Compound & Space group & Case & Method & Result \\
\hline
rhombohedral Sr$_{7}$Al$_{6}$HfO$_{18}$ & R$\bar{3}$ & - & r2SCAN & density 4.60 g/cm³; cohesive energy 6.13 eV/atom \\
rhombohedral RbTaO$_{3}$ & R3m & - & r2SCAN & electronic permittivity by r2SCAN 4.79 \\
tetragonal Sr$_{2}$NiTiO$_{5}$ & P4/mmm & - & HSE06 & computed least direct gap 3.41 eV; computed band gap with spin-orbit coupling 3.37 eV \\
rhombohedral Tl$_{3}$LaIn$_{6}$Sn$_{6}$Te$_{18}$ & R32 & - & r2SCAN+rVV10 & bulk modulus 19 GPa \\
tetragonal LiCu$_{2}$TaTe$_{4}$ & P$\bar{4}$2m & - & HSE06 & volume 30.0 Å³ per atom \\
trigonal SrY$_{5}$P$_{2}$S$_{4}$ & P$\bar{3}$m1 & - & r2SCAN & formation energy -2.21 eV per atom \\
2H delafossite CuGaO$_{2}$ & - & - & r2SCAN+U & formation energy -1.60 eV per atom \\
orthorhombic TiWGe$_{2}$Si$_{2}$ & F222 & - & r2SCAN & shear modulus 111 GPa; Young's modulus 270 GPa \\
tetragonal ZnAl$_{2}$Te$_{4}$ & P$\bar{4}$2c & (101) slab & r2SCAN & surface energy 0.36 J/m² \\
orthorhombic KMg$_{4}$(PO$_{4}$)$_{3}$ & Pnnm & - & HSE06 & computed band gap 7.00 eV \\
BaBiScHfS6 & Pc & - & HSEsol & volume 23.1 Å³ per atom \\
rhombohedral ordered In$_{0.5}$Ga$_{12.5}$N$_{2}$ & R$\bar{3}$m & - & r2SCAN & density 5.46 g/cm³; energy above competing phases 202 meV/atom; cohesive energy 3.06 eV/atom; states at Fermi level 0.09 per eV per atom \\
Ni5MnTi2O12 & R3 & - & r2SCANh & volume 9.6 Å³ per atom \\
tetragonal ordered Ba$_{1.5}$Sr$_{0.5}$ScTaO$_{6}$ & P4$_{2}$/mcm & - & r2SCAN & static dielectric constant 45.1 \\
Cs8AuTl6In5 & C2/c & - & r2SCAN+rVV10 & lattice thermal conductivity in its best direction at 300 K by the Boltzmann equation in r2SCAN 0.21 W/(m K) \\
Rb2Li2Mg3H5F5 & Immm & - & r2SCAN+rVV10 & shear modulus 40 GPa; Young's modulus 96 GPa \\